Calculated properties

DFT (LDA) run on ZrTiN2 (space group P4mm), S substituting for N (site 3 of 6), 1 in 24 (remark: doubtful: it includes the strain energy of another functional's geometry) finished: energy of substitution = 3.76 eV
DFT-HSE06 run on GeSbTe3, Pb_Sb center in a sheet, 1/8 substitution (remark: doubtful: it includes the strain energy of another functional's geometry) finished: energy of substitution = 0.01 eV
MACE-MPA-0 (machine-learned potential) run on stannite Cu2CdSnS4 (space group I-42m), Co_Sn center, 1/4 substitution finished: energy of substitution = 0.86 eV
DFT-PBEsol run on La2MoO5 (space group I4/m), Fe_Mo center, 1/4 substitution finished: energy of substitution = 1.12 eV
DFT-PBEsol run on SrCaGaSi (space group Amm2), Ta_Ca center, 1/7 substitution (remark: doubtful: it relaxed to a cell whose proportions differ from the given one's by over 8%) finished: energy of substitution = 2.67 eV
MACE-MPA-0 (machine-learned potential) run on Na3MoCl6 (space group P-31c), Nb_Mo center, 1/4 substitution finished: energy of substitution = -0.85 eV
DFT (LDA) run on Nb4O5 (space group P42/nmc), Ru_Nb center, 1/16 substitution (remark: doubtful: it includes the strain energy of another functional's geometry) finished: energy of substitution = 3.56 eV
BEEF-vdW run on Sr2AlNbO6 (space group Fm-3m), Bi substituting for Nb, 1 in 4 finished: energy of substitution = 7.82 eV
DFT-PBEsol run on WCoNi2 (space group I4/mmm), Al_Ni center, 1/18 substitution finished: energy of substitution = -0.19 eV
mBEEF run on Rh2Al5 (space group P63/mmc), Ge_Al center (next to 6 Al and 6 Rh), 1/20 substitution finished: energy of substitution = 1.56 eV
HSE06+D3(BJ) run on BaH5O3Cl (space group P4/nmm), Sr_Ba center, 1/4 substitution (remark: doubtful: it includes the strain energy of another functional's geometry) finished: energy of substitution = 0.29 eV
PET-OMat-S (machine-learned potential) run on Ti2Ni3CuAl2 (space group P3m1), Ag_Ni center (next to 3 Al, 1 Cu, 3 Ni and 4 Ti), 1/12 substitution finished: energy of substitution = 1.41 eV
PET-OMAD-S (machine-learned potential) run on MgZrRh (space group P4/nmm), Ag_Mg center, 1/18 substitution finished: energy of substitution = 0.27 eV
DFT-PBEsol run on In6Ga2As5Sb3 (space group Pm), Te substituting for As (site 3 of 5), 1 in 10 finished: energy of substitution = 0.16 eV
DFT-r2SCAN run on Ca4Sn3GeN8 (space group R-3m), In substituting for Sn, 1 in 6 finished: energy of substitution = 1.31 eV
DFT-r2SCAN run on Sc6BSe5 (space group C2/m), S_Se center (site 3 of 3), 1/15 substitution finished: energy of substitution = -0.45 eV